DFT results

Within TASK on r2SCAN geometries, InAlP2 (P-4m2) with Si on 6.25% of the P sites (1.4×10²¹ cm⁻³) (ordered alloy, periodic array of neutral dopants, at the undoped r2SCAN lattice, no spin-orbit coupling) (remark: not checked against measurements) is found to have a change in energy with doping of the lowest level arising from valence band edge splitting of -0.404 eV, a spectral weight (SW) of the lowest of the levels split from the top of the valence band of 13 %, a shift of the second-lowest VBM sublevel (doped − undoped) of 0.261 eV, a spectral weight carried by the second-lowest component of the split valence band maximum of 42 %, a doping-induced shift of the third-lowest level into which the valence band edge splits of 0.406 eV and a share of spectral weight in the third-lowest sublevel of the split VBM of 36 %.
Within DD-RSH-CAM, a Si-for-Mg substitution (Si_Mg) in cubic Zn3MgSe4 (space group P-43m, No. 215) (an ordered alloy) is found to have a (0/2+) level relative to the valence band maximum of 2.37 eV and a (0/2+) level's depth below the conduction band minimum of 1.00 eV.
Within r²SCAN, Ti on La's site in hexagonal La2O3 (space group P-3m1) (net spin 1 μB at charge 0 and 0 μB at charge -1, in a metastable form at charge 0) (remark: the spin is unsure; one vibration describes it poorly; the host also self-traps holes; from an extrapolated curve; such barriers missed their lab check, and real ones can be far lower) is found to have a hole capture barrier from Marcus theory (initial charge state -1) of 1.77 eV.
a single silicon atom on the (100) face of nickel was studied in RPBE, where its shortest distance to an Ni atom at the most stable adsorption site equals 2.25 Å, its height h at the preferred adsorption site, above the top atom of the clean surface equals 1.35 Å, its Bader charge at the lowest-energy site equals 0.40 e and its Hirshfeld spin moment (absolute value) of the adsorbed atom at its global-minimum adsorption site equals 0.03 μ_B.